Q: What does DFT-PBEsol give for CoPtW₆ (Pm-3, No. 200) (using the W₆PtAl cell parameters)?
A: The density of states within about 0.2 eV of the Fermi level is 1.059 states/eV per atom and the spin polarisation near the Fermi level is -16.28 %.